| crystal | symmetry | system | functional | remark | result |
|---|---|---|---|---|---|
| fct PtCo | - | -1.5% (001) biaxial strain | r2SCAN | doubtful | strain-induced change in total energy 7.977 meV atom⁻¹ |
| tetragonal AgPt5 | No. 123 | +1.6% biaxial strain parallel to (100), zero out-of-plane strain | EAM (force field) | - | strain-induced change in total energy 10.15 meV atom⁻¹; mean in-plane stress (negative in compression) 6.261 GPa |
| zircon-type lutetium orthovanadate | No. 141 | +1.5% (001) biaxial strain | r2SCAN | - | strain-induced change in total energy 4.025 meV atom⁻¹; mean in-plane stress (negative in compression) 3.805 GPa |
| orthorhombic MoZrSi | No. 62 | +2% biaxial strain parallel to (100), zero out-of-plane strain | PET-OMat-S (machine-learned potential) | - | strain-induced change in total energy 16.33 meV atom⁻¹; mean in-plane stress (negative in compression) 7.334 GPa |